DFT results

Formula  System  Functional  Remark  Core-level Si 2p binding-energy shift (relative to the mean line inside the Si without the defect) [eV]
SiO2 layer on the (110) surface of silicon  Si atom (bonded to 4 O at 1.57 to 1.74 Å; 2.3 Å from the defect's centre; 2.3 Å into the amorphous SiO2 from the interface) at interstitial H (charge +1; 1.2 Å into the amorphous SiO2 from the interface) in a stack  HSE06 ΔSCF  atoms' shifts narrowly missed their lab check; one small model of the interface; the frozen core made Si's shifts 12% too large in test molecules; includes this model's interface dipole  4.85